Simulation summary

Compound & Case & Functional & Remark & Wiberg index of the manganese–oxygen bond to the ligand & Lowest Mn–OH2 Wiberg bond index & Largest Mn–water Wiberg bond order \\
\hline
[Mn(HO2)(H2O)5]2+ cation in aqueous media & octahedral, quintet, ligand bound by 1 O, protonated at O; ligand, in any protonation state: peroxide & ωB97M-V/SMD//B3LYP-D4 with no outer waters & spin-contaminated & 0.69 & 0.19 & 0.23 \\